| crystal | space group | method | result | experiment |
|---|---|---|---|---|
| V4Au5N3 | P-6m2 | r2SCAN | density 13.30 g/cm³; cohesive energy 4.82 eV/atom; states at Fermi level 0.466 per eV per atom | - |
| Ru2WO6 | Pna21 | r2SCAN+U | density 8.49 g/cm³ | - |
| Zr2Si | I4/mcm | r2SCAN | density 6.01 g/cm³; cohesive energy 6.18 eV/atom; states at Fermi level 0.439 per eV per atom | density = 6.04 g/cm³ (Al2Cu type) |
| Y3CCl3 | I4132 | r2SCAN | density 4.24 g/cm³; energy above competing phases -3 meV/atom; cohesive energy 5.24 eV/atom; states at Fermi level 0.27 per eV per atom | - |
| CaNi4O8 | P21/m | r2SCAN+U | density 5.04 g/cm³ | - |
| Cd2B9N9 | P-6 | r2SCAN | density 3.37 g/cm³; energy above competing phases 15 meV/atom; cohesive energy 6.27 eV/atom; states at Fermi level 0.04 per eV per atom | - |
| KGeSb | Pnma | r2SCAN+rVV10 | density 3.68 g/cm³; energy above competing phases 110 meV/atom; cohesive energy 2.86 eV/atom | - |
| K2FeO4 | Pnma | r2SCAN+U | density 2.89 g/cm³; energy above competing phases 73 meV/atom | density = 2.829 g/cm³ |
| Ge2Ta2O9 | R-3c | r2SCAN | density 7.78 g/cm³; energy above competing phases 37 meV/atom; cohesive energy 6.25 eV/atom | - |
| Sr2NbO4 | I4/mmm | PBEsol | density 5.50 g/cm³; energy above competing phases 27 meV/atom; states at Fermi level 0.36 per eV per atom | - |
| BaIr3Al4 | P4/mmm | SCAN | density 9.25 g/cm³; states at Fermi level 0.46 per eV per atom | - |
| BaSc3Te6 | C2/m | r2SCAN | density 4.68 g/cm³; energy above competing phases 40 meV/atom; cohesive energy 4.25 eV/atom; states at Fermi level 0.21 per eV per atom | - |